DFT results

## Ti3Ga [I4/mmm]
DFT-r2SCAN results
largest atomic moment: 0.79 μB
magnetisation: 0.00 T
size of the spin polarisation at Fermi level: 0.0 %
lead of parallel spins over the best other order: -9.3 meV per magnetic atom